At the r²SCAN+rVV10 level, ZnEt2 adsorbed on fluorinated anatase TiO2(001), with 4.7 terminal F per nm² (not dissociated, surface concentration 0.78E14 cm-2) (remark: the real surface's reconstruction is left out) shows a shortest bond from adsorbate C to surface Ti of 2.30 Å, a shortest bond from adsorbate Zn to surface O of 2.06 Å, a largest change in zinc-carbon bond length on adsorption of 0.154 Å, a largest change in carbon-hydrogen bond length on adsorption of 0.012 Å and a largest Δr(C–C) upon adsorption of -0.011 Å.